crystal; case; functional; remark; result
C dangling bond with three Si neighbors and an added H atom near the polar 4H-SiC/SiO₂ interface in model 2; 0.9 Å deep in 4H-SiC, interface 2, C-face (0001̄) 4H-SiC/SiO₂; DFT-r2SCAN; "one site in one model; a lower structure may be missing; the same calculation in HSE06 missed its lab check"; "binding energy (positive if bound) relative to a free H atom (charge 0 before and after) 4.48 eV; binding energy (positive if bound) relative to a free H atom (Fermi level at the VBM of 4H-SiC) 4.48 eV; binding energy (positive if bound) relative to a free H atom (Fermi level at mid-gap of 4H-SiC) 4.48 eV; binding energy (positive if bound) relative to a free H atom (Fermi level at the CBM of 4H-SiC) 3.26 eV"
O vacancy with added H near the interface of orthorhombic Hf₀.₅Zr₀.₅O₂(100) on amorphous SiO₂; 5.7 Å from interface 1 on the amorphous SiO₂ side; DFT-r2SCAN; "one site in one model; includes a wider rearrangement of the stack; not checked against measurements"; "binding energy (positive if bound) relative to a free H atom (charge +1 before and after) 3.03 eV; binding energy (positive if bound) relative to a free H atom (Fermi level at mid-gap of orthorhombic Hf0.5Zr0.5O2) 2.73 eV"
N on O's site with added H near the interface of amorphous Al2O3 on amorphous InGa3Zn2O8; 6.3 Å into the amorphous InGa3Zn2O8 from interface 1; DFT-HSE06; "one site in one model; includes a wider rearrangement of the stack; an unsure charge correction; not checked against measurements"; binding energy (positive if bound) relative to a free H atom (charge +3 before and after) 1.75 eV
substitutional N on an O site with added H near the amorphous HfO₂/amorphous InGa₃Zn₂O₈ interface; 0.6 Å from interface 1 on the amorphous InGa₃Zn₂O₈ side; DFT-r2SCAN; "one site in one model; includes a wider rearrangement of the stack; an unsure charge correction; the passivant doesn't stay bonded at the defect; not checked against measurements"; "binding energy (positive if bound) relative to a free H atom (charge +5 before and after) 4.47 eV; binding energy (positive if bound) relative to a free H atom (Fermi level at the VBM of amorphous InGa3Zn2O8) 5.46 eV; binding energy (positive if bound) relative to a free H atom (Fermi level at mid-gap of amorphous InGa3Zn2O8) 4.60 eV"